First-principles data

According to PBEsol, a (100)-oriented film of Ag3 Ba1 In1 (about 8 Å thick, with Cu for the outermost Ag) has a density of states within about 0.2 eV of the Fermi level of 0.525 states/eV per atom.

According to vdW-DF-C09, the (10$\bar{1}$1) Al3 Ga2 surface (R$\bar{3}$m) (10.0 Å film) has a work function of 4.11 eV.